Formula, Symmetry, Functional, Result
layered double perovskite Co2LaBaO6, -, r2SCAN+U, mean Bader charge (Ba) 1.58 e; mean Bader charge (La) 2.19 e; mean Bader charge (Co) 1.73 e; mean Bader charge (O) -1.21 e
LiCs3Br4, "Pnma, orthorhombic", r2SCAN+rVV10, energy above hull 23 meV/atom; cohesive energy 3.19 eV/atom; density 3.99 g/cm³